DFT results

formula; symmetry; method; result
Fe3Ir4Ni; I4/mmm; r2SCAN; "Fe 3d orbital occupancy per atom 6.5; normalized first moment of the occupied Fe 3d projected density of states about EF -3.73 eV; Ni 3d orbital occupancy per atom 8.7; normalized first moment of the occupied Ni 3d projected density of states about EF -2.38 eV; Ir 5d orbital occupancy per atom 8.1; normalized first moment of the occupied Ir 5d projected density of states about EF -3.36 eV"
BiCs3Se3; P2_13; r2SCAN+rVV10; "Cs 5p orbital occupancy per atom 6.0; cesium 5p band centre (filled states only, valence band top at zero) -7.83 eV; Bi 6s orbital occupancy per atom 1.8; bismuth 6s band centre (filled states only, valence band top at zero) -10.09 eV; Bi 6p orbital occupancy per atom 2.6; Se 4p orbital occupancy per atom 5.0"
FeV2Se4; C2/m; r2SCAN; "Fe 3d orbital occupancy per atom 6.3; normalized first moment of the occupied Fe 3d projected density of states about EF -4.22 eV; V 3d orbital occupancy per atom 3.8; normalized first moment of the occupied V 3d projected density of states about EF -1.96 eV; Se 4p orbital occupancy per atom 4.7; normalized first moment of the occupied Se 4p projected density of states about EF -3.61 eV"
B2Mn4O25S6; P-3; r2SCAN+U; "O 2p orbital occupancy per atom 4.9; oxygen 2p band centre (filled states only, valence band top at zero) -3.88 eV"
BaPt4Sn4; P4_2/n; r2SCAN; "Sn 5p orbital occupancy per atom 2.7; normalized first moment of the occupied Sn 5p projected density of states about EF -3.72 eV"
O6Pb2SbY; C2/m; r2SCAN; "Sb 5s orbital occupancy per atom 0.7; antimony 5s band centre (filled states only, valence band top at zero) -7.85 eV; Sb 5p orbital occupancy per atom 1.0; antimony 5p band centre (filled states only, valence band top at zero) -4.59 eV; O 2p orbital occupancy per atom 5.0; oxygen 2p band centre (filled states only, valence band top at zero) -2.27 eV"
NZnZr2; R-3m; r2SCAN; "Zr 4d orbital occupancy per atom 2.9; normalized first moment of the occupied Zr 4d projected density of states about EF -2.57 eV; Zn 3d orbital occupancy per atom 9.9; normalized first moment of the occupied Zn 3d projected density of states about EF -7.04 eV; N 2p orbital occupancy per atom 4.1; normalized first moment of the occupied N 2p projected density of states about EF -5.23 eV"
AlCaO6Te; P-31c; r2SCAN; "O 2p orbital occupancy per atom 5.0; normalized first moment of the occupied O 2p projected density of states about EF -2.16 eV"